Task: estimate the GGA-PBEsol result for chalcopyrite silver aluminum diselenide.
Answer: formation energy -0.57 eV per atom

Q: What does HSE give for RuIrCo₄(010) (Amm2) (slab thickness = 7.8 Å) (remark: doubtful)?
A: The vacuum work function is 4.29 eV.

Task: estimate the MS-B86bl result for Pd₇BiAs₂ (Fmmm).
Answer: mean atomic volume 16.8 Å³/atom

Task: estimate the GGA-PBEsol result for a neutral Ta-on-Nb antisite in TaNbGe4 (C2/m) (48-atom cell).
Answer: density of states within about 0.4 eV of the Fermi energy 0.301 states/eV per atom

Task: estimate the SG4 result for a thin (110)-oriented layer of RhPtPd₂Ga₂ (thickness t ≈ 7 Å (ordered-cell indices), Sn substitution at the outermost Ga sites).
Answer: density of states within about 0.2 eV of the Fermi energy 0.580 states/eV per atom

Task: estimate the GGA-PBEsol result for Pd₃NiZn₂ (Cmmm).
Answer: formation energy -0.37 eV per atom

Q: What does HSE give for a neutral Rh-on-Pt antisite in Rh5Pt (P-62m) (36-atom cell, Rh-rich) (remark: doubtful: it includes the strain energy of another functional's geometry)?
A: The formation enthalpy is 0.61 eV.

Task: estimate the HSE result for the neutral point defect V_{C} (next to 6 Sc) in Sc₃BC₃ (P4/mmm) (28-atom simulation cell, with respect to the elemental phases) (remark: doubtful: it includes the strain energy of another functional's geometry).
Answer: formation enthalpy 0.64 eV